baddeleyite (ZrO2), chlorine at the oxygen position paired with magnesium at the zirconium position, charge -2, spin 1/2, on the O site with 3 Zr at a mean 2.09 Å, about C1 symmetry
functional: r2SCAN on HSE06 geometries
net spin on all the Cl atoms: 0.01 electrons
net spin on all the Mg atoms: 0.00 electrons
net spin on all the O atoms: 0.28 electrons
net spin on all the Zr atoms: 0.70 electrons